Compound & Space group & Case & Theory & Result \\
\hline
PdSi & Pnma, no. 62 & MnP-type, b < a < c, uniaxial tension along [010], all other stress components relaxed & r2SCAN & ΔV/V0 at 1% tensile strain 0.2 %; ΔV/V0 at 2.5% tensile strain 0.6 %; ΔV/V0 at 5% tensile strain 1.3 %; ΔV/V0 at 7.5% tensile strain 1.9 %; ΔV/V0 at 10% tensile strain 2.5 %; ΔV/V0 at 12.5% tensile strain 3.1 % \\
CuI & F-43m & in shear on (111) along [-1-12], other stresses relaxed & r2SCAN & relative volume change at 1.4% shear strain 0.0 %; relative volume change at 3.5% shear strain 0.0 %; relative volume change at 7% shear strain -0.1 %; relative volume change at 10.5% shear strain -0.2 %; relative volume change at 14% shear strain -0.3 %; relative volume change at 17.5% shear strain -0.4 % \\
AlMo3 & Pm-3n, no. 223 & Cr3Si structure, under uniaxial tensile stress along [100] & r2SCAN & ΔV/V0 at 15% tensile strain 9.3 %; ΔV/V0 at 17.5% tensile strain 10.9 % \\
CZr & Fm-3m, no. 225 & under (111)[11-2] shear, all other stress components relaxed & r2SCAN & relative volume change at 1.4% shear strain 0.0 %; relative volume change at 3.5% shear strain 0.1 %; relative volume change at 7% shear strain 0.4 %; relative volume change at 10.5% shear strain 0.9 %; relative volume change at 14% shear strain 1.7 % \\